## CdBiS2Br (No. 12)
HSE06@PBE results
computed band gap: 2.6 eV

## (11-20)-oriented In4GaP5 surface (No. 160), 6.2 Å film
PBE results
computed band gap: 0.7 eV
experiment: bulk Ga0.2In0.8P (alloy, F-43m): band gap = 1.54 eV (single crystal, 300 K, direct, absorption)